First-principles data

With r2SCAN with the RPA's correction, we obtain for the V<sub>C</sub> (q = 0) defect in C<sub>6</sub>HfNb<sub>5</sub> (space group C2/m) a formation energy of a neutral vacancy of the highest-electronegativity element, including the random phase approximation correction of 0.34 eV.

With r2SCAN with the RPA's correction, we obtain for the V<sub>N</sub> (q = 0) defect in HfN<sub>4</sub>Ti<sub>4</sub> (space group I4/m) a formation energy of a neutral vacancy of the highest-electronegativity element, including the random phase approximation correction of 3.22 eV.

With r2SCAN with the RPA's correction, we obtain for the V<sub>Ir</sub> (q = 0) defect in HoIr (space group Pm-3m) a formation energy of a neutral vacancy of the highest-electronegativity element, including the random phase approximation correction of 1.39 eV.

Calculations on a neutral N vacancy in MgHf5N6 (space group C2/m) with r2SCAN with the RPA's correction yield a formation energy of a neutral vacancy of the highest-electronegativity element, including the random phase approximation correction of 3.89 eV.

Calculations on a neutral O vacancy in SrCa2O3 (space group P-3m1) with r2SCAN with the RPA's correction yield a formation energy of a neutral vacancy of the highest-electronegativity element, including the random phase approximation correction of 7.24 eV.

Calculations on the V<sub>N</sub> (q = 0) defect in Mo<sub>3</sub>N<sub>2</sub> (space group R-3m) with r2SCAN with the RPA's correction yield a formation energy of a neutral vacancy of the highest-electronegativity element, including the random phase approximation correction of 2.26 eV.

With r2SCAN with the RPA's correction, we obtain for the V<sub>Si</sub> (q = 0) defect in C49 titanium disilicide a formation energy of a neutral vacancy of the highest-electronegativity element, including the random phase approximation correction of 0.74 eV.

With r2SCAN with the RPA's correction, we obtain for the V<sub>N</sub> (q = 0) defect in B1 hafnium nitride a formation energy of a neutral vacancy of the highest-electronegativity element, including the random phase approximation correction of 3.34 eV.